DFT results

amorphous SiO$_2$ with 4.1 OH/nm², band of the rock of CH3 bonded to N (mixed with the antisymmetric N-C stretch of CH3 bonded to N; the 4th highest in wavenumber of 4 such; one mode per cell) at the reacting site before the step O-H* + O-SiMe2(NMe2)* → (O)2SiMe2* + HNMe2 (earlier: SiMe2(NMe2)2 binds at O-H and loses NMe2 as HNMe2), cell area 1.5 nm²
functional: r²SCAN+rVV10
remark: one small patch, and a learned potential made the glass
fraction of the band's vibrational character from the assigned motion: 53 %

hydroxyl-covered (0001) face of alpha-Al$_2$O$_3$ with 15.3 bridged OH groups/nm², band of the rock of CH2 bonded to C and Zn (one mode per cell) at the reacting site after the step O-SiMe3* + ZnEt2 → O-ZnEt* + SiMe3Et (earlier: SiMe3(NMe2) binds at O-H and loses NMe2 as HNMe2), cell area 1.4 nm²
functional: r²SCAN+rVV10
remark: the product may have lower forms
fraction of the band's vibrational character from the assigned motion: 48 %